Sr3CePu2N6 [C2/m] | r²SCAN | formation energy: -1.34 eV per atom
Pd₂SbY [No. 225] | r²SCAN | formation energy: -0.89 eV per atom
B₂Fe [No. 59] | r²SCAN | formation energy: -0.11 eV per atom
Ba₂Cu₃PdSb₄ [No. 115] | r²SCAN | formation energy: -0.61 eV per atom